Computed values

formula & space group & system & functional & remark & result \\
\hline
CdInGaSe4 & I-4 & - & GGA-PBE & doubtful & one-third of the trace of the high-frequency dielectric tensor 7.622; mean long-wavelength refractive index 2.761 \\
tungsten diselenide (WSe$_2$) & P6$_3$/mmc & neutral point defect $\mathrm{V_{W}}$, 24-atom supercell at -3% equibiaxial strain parallel to (0001), Se-rich growth conditions & PET-OMat-S+D3(BJ) (machine-learned potential) & - & formation enthalpy 2.63 eV \\
SnHfSiO$_6$ & P2 & - & LDA & - & unit-cell edge length a 5.558 angstrom; unit cell dimension b 6.281 angstrom; lattice parameter c 5.665 angstrom; mass per unit volume 3.962 g/cm3; mean nearest-neighbour distance 1.750 angstrom; mean interatomic distance between tin and its 4 nearest neighbouring atoms 1.917 angstrom \\
ordered Ta$_{0.5}$Nb$_{0.5}$TiO$_4$ & Pmmm & - & MACE-MPA-0 (machine-learned potential) & - & Voigt–Reuss–Hill shear modulus 79.53 GPa; isotropic Young's modulus in the Voigt–Reuss–Hill (VRH) scheme 210.5 GPa; highest zone-center phonon frequency of the computed cell 597.3 cm⁻¹; ν (Hill average) 0.323; polycrystalline longitudinal elastic wave velocity v$_l$ 7.130 km s⁻¹; shear sound speed (polycrystalline) 3.643 km s⁻¹ \\
ZrSnS$_2$Se$_2$ & Cm & - & rev-vdW-DF2 & - & theoretical E$_{gap}$ 0.00 eV \\
MoSi$_3$C$_4$ & P3m1 & neutral point defect $\mathrm{V_{Si}}$ (site 3 of 3), 32-atom cell, μ$_i$ = μ$_i$(pure element) & GGA-PBEsol & - & formation enthalpy 5.72 eV \\
SnSeS(1 1 0) surface & Imma & 10.6 Å thin film & r²SCAN & - & EA 5.20 eV \\
cadmium chromium selenide (CdCr$_2$Se$_4$) & I4$_1$/amd & - & r²SCAN & - & largest local spin magnetic moment μ$_{spin}$ 3.167 μ_B \\
PbAl$_2$SnO$_6$ & R3 & neutral point defect $\mathrm{V_{Sn}}$, 40-atom cell, μ$_i$ = μ$_i$(pure element) & r²SCAN & - & formation enthalpy 5.10 eV \\
β-tungsten disilicide(0001) surface & - & 8.8 Å thin film & PET-MAD-S 1.6+D3(BJ) (machine-learned potential) & - & surface energy 2.33 J m⁻² \\
PtPd3Ni2Si3 & Amm2 & (010) surface, 21.1 Å film & MACE-MPA-0 (machine-learned potential) & - & surface energy 1.70 J m⁻² \\
Cd2PI & P3m1 & neutral Cd vacancy (4-fold site), 36-atom cell & LDA & doubtful: the moment doesn't fit the electron count, so bands are partly filled on this k-mesh & theoretical largest spacing between adjacent energy levels near the Fermi level 0.376 eV; theoretical energy separation between the highest filled and lowest empty states 0.000 eV \\
zinc (Zn) & - & (10$\bar{1}$0)-oriented film, thickness ≈ 11 Å, Pb substituted for the outermost Zn & rev-vdW-DF2 & - & near-Fermi-level density of states (DOS, window half-width ≈ 0.2 eV) 0.328 states/eV per atom \\
B2 ScRu(1 1 0) surface & - & 13.6 Å thin film & PW91 & - & workfunction 4.14 eV \\
Be3ZnO4 & Amm2 & - & HSE06@PBE & - & theoretical E$_{gap}$ 5.46 eV \\
SrPdCdGa$_2$(1 1 0) surface & P4/nmm & 8.8 Å thin film & revPBE & doubtful: it includes the strain energy of another functional's geometry & surface energy 0.78 J m⁻² \\